the gas-phase reaction MoF(OH)4 → MoF(OH)3 + OH by PBE0-D3(BJ) → Mo-O distance to the leaving ligand in the reactant 1.875 Å, total Wiberg-Mayer bond order to the leaving ligand 1.00, relaxed force constant of the bond that breaks 407 N/m, Bader charge on the leaving ligand in the reactant -0.49 e, electronic dissociation energy to unrelaxed fragments 378 kJ/mol
gas-phase reaction MoOCl4 → MoCl4 + O by PBE0-D3(BJ) → Mo-O distance to the leaving ligand in the reactant 1.633 Å, total Wiberg-Mayer bond order to the leaving ligand 2.02, relaxed force constant of the bond that breaks 952 N/m, Bader charge on the leaving ligand in the reactant -0.65 e, electronic dissociation energy to unrelaxed fragments 639 kJ/mol
gas-phase reaction MoCl2(OiPr)3 → MoCl2(OiPr)2 + OiPr by PBE0-D3(BJ) → Mo-O distance to the leaving ligand in the reactant 1.843 Å, total Wiberg-Mayer bond order to the leaving ligand 1.04, relaxed force constant of the bond that breaks 418 N/m, Bader charge on the leaving ligand in the reactant -0.43 e, electronic dissociation energy to unrelaxed fragments 349 kJ/mol